With r²SCAN, we obtain for the (110) SrGaBi surface (space group Pnma, no. 62) (film thickness 8.4 Å) a vacuum work function of 3.42 eV.

With mTASK, we obtain for a (110) slab of HfPd₂In (~10 Å thick, outermost In replaced by Al) a vacuum work function of 3.74 eV.

Calculations on the (101) surface of TaNb4Mn5 (space group P4/mmm) (11.9 Å film) with WC yield a vacuum work function of 3.32 eV.

With vdW-DF-C09, we obtain for the (110) RhCu₄Al₅ surface (space group P4/m, no. 83) (film thickness 4.6 Å) a vacuum work function of 4.10 eV.

With WC, we obtain for the (0001) Mg₇In₂ surface (space group P3̄1m, no. 162) (film thickness 7.8 Å) a vacuum work function of 3.37 eV.

With optB88-vdW, we obtain for the (100) Ti₂Pd₂Ag surface (space group P4/mbm, no. 127) (film thickness 14.8 Å) a vacuum work function of 4.13 eV.

Calculations on a (010) slab of Mg₂Zn₃Al₂ (~10 Å thick, indexed on the ordered crystal's axes, outermost Mg replaced by Cd) with r²SCAN yield a vacuum work function of 4.42 eV.

With AM05, we obtain for the (11-20) surface of Ni3AuInBi (space group P3m1) (6.6 Å film) a vacuum work function of 4.22 eV.

Calculations on the (010) Sc₅HfN₆ surface (space group C2/m, no. 12) (film thickness 14.2 Å) with HSE06 yield a vacuum work function of 1.93 eV.

With PBEsol, we obtain for the (110) surface of ScZrRuIn (space group P4mm) (4.5 Å film) a vacuum work function of 3.95 eV.

With PBEsol, we obtain for the (110) Fe₂CoNi surface (space group Pmmm, no. 47) (film thickness 8.1 Å) a vacuum work function of 5.02 eV.

With r²SCAN, we obtain for the (010) InGa₂P₂Sb surface (space group Imm2, no. 44) (film thickness 6.2 Å) (remark: doubtful) a vacuum work function of 4.72 eV.